DFT results

At the DFT-r2SCAN level, BaRe2Si2 (Fddd) (remark: the magnetic order is undecided) shows a magnetic moment per atom of 0.27 μB/atom.
At the DFT-r2SCAN level, CdS (R3m) (temperature: 300) shows a κL along c at room temperature (r2SCAN-BTE) of 10.30 W/m·K and a lattice thermal conductivity enhancement on isotopic purification at room temperature (r2SCAN) of 4.2 %. In the lab, CdS (phase not stated) shows a thermal conductivity of 0.2 W/(cm K), or 20 W/(m K) (along c, 300 K, lattice part).
At the DFT-r2SCAN level, Sc4Zr2Si3B3Se3 (P-62m) shows a cell volume per atom of 15.8 Å3/atom.
According to r2SCAN+U, Li4Ag3Fe2Cr3O16 (Cm) has a formation energy of -1.55 eV per atom.
According to DFT-r2SCAN, Pd3BH (R-3c) has an elastic shear modulus of 41 GPa and a modulus of elasticity in tension of 115 GPa.
According to Meep, on r2SCAN, Sc2GeSe (R-3m) has an extinction ratio of the wire grid at 365 nm of 23.3 dB and an optical transmission through the wire-grid polarizer (WGP) at 365 nm of 66 %.
At the DFT-HSE06 level, CdBe3Se4 (I-42m) shows a theoretical direct band gap of 3.54 eV, a theoretical band gap including spin-orbit coupling of 3.39 eV, a calculated density of 4.82 g/cm3 and an energy above the lowest-energy combination of other phases of 61 meV per atom.
According to DFT-r2SCAN, the (102) MgIn4Se7 surface (C2) has a specific surface energy of 0.46 J/m2.
According to DFT-r2SCAN, CaMg4HgSi (P4/mmm) has a formation energy of -0.15 eV per atom.
At the DFT-r2SCAN level, GdNbO3 (Pca21) shows a formation energy of -3.25 eV per atom.
At the DFT-r2SCAN level, Ni3PtZn4 (P4/mmm) shows a calculated density of 10.71 g/cm3, an energy above the lowest-energy combination of other phases of 7 meV per atom, a cohesive energy of 3.54 eV per atom and a total density of states (TDOS) at EF of 0.27 per eV per atom.
According to DFT-r2SCAN, RhSnSbO6 (Pc) has a formation energy of -1.44 eV per atom.
At the DFT-r2SCAN level, Sn3Ge5Si2O20 (P2) shows a calculated density of 6.27 g/cm3, an energy above the lowest-energy combination of other phases of 77 meV per atom and a cohesive energy of 5.17 eV per atom.
At the HSE06, with r2SCAN's spin-orbit correction level, BaMg2Bi2 (P-3m1) (wavelength: 980, thickness: 1000, diameter: 20, bias: 1, gap: HSE06, bands: hse06) shows a theoretical bandgap of the photodiode absorber of 0.48 eV.
At the HSE06 with spin-orbit coupling level, LiBiHgAl2Te3 (Pmm2) shows a direct–fundamental bandgap difference ΔEg in HSE06 with SOC of 0.00 eV.
At the r2SCAN+rVV10 with independent particles and HSE06's gap level, Li2NbVS4 (Pmma) shows a variation of the optical absorption onset with polarisation of 0.25 eV, an ε∞ (IPA) of 11.64 and a linear absorption coefficient at a wavelength of 589 nm of 30.55 per μm.
According to r2SCAN+rVV10, the (210) surface of K3VO4 (Pnma) has a specific surface energy of 0.45 J/m2.
At the DFT-r2SCAN level, the (11-20) surface of DySc2Ta3N6 (P63/mcm) shows an E_vac − EF of 3.25 eV.
At the DFT-r2SCAN level, DyTaO4 (P2/c) shows a r2SCAN Boltzmann-transport lattice thermal conductivity κl along the best-conducting direction at room temperature of 8.89 W/m·K.
At the perturbation theory (r2SCAN) level, Cu2CdTiTe4 (P-42m) (temperature: 600, bands: hse06, carriers: holes, doping: 19) shows an ε∞ used in AMSET of 9.0.
At the DFT-r2SCAN level, Zn2TiGeN4 (I-4) shows a formation energy of -0.67 eV per atom.
At the Boltzmann equation in PET-MAD, on a structure that the potential relaxed and DFT didn't level, Ag2ZnGeSe4 (I-4) (temperature: 300) shows a MLIP-BTE ⟨κ_lat⟩ at room temperature of 0.59 W/m·K, a maximum directional lattice thermal conductivity κ_lat at room temperature (BTE with MLIP force constants) of 0.63 W/m·K, a smallest eigenvalue of κ_lat (ML potential, phonon BTE, T = 300 K) of 0.52 W/m·K, a ratio of κL along the most conductive direction to that along the least conductive at room temperature (Boltzmann transport, ML interatomic potential) of 1.20, a κL,avg (300 K, isotopically pure, BTE, MLIP) of 0.60 W/m·K and a mode-averaged relative phonon linewidth ⟨Γ/ω⟩ (MLFF + BTE, 300 K) of 6.01 %.
At the DFT-r2SCAN level, the (11-20) BAs surface (P63mc) shows an E_vac − E_VBM of 5.34 eV.
At the DFT-r2SCAN level, TiZnGe (Cmcm) shows an elastic shear modulus of 54 GPa and a modulus of elasticity in tension of 139 GPa.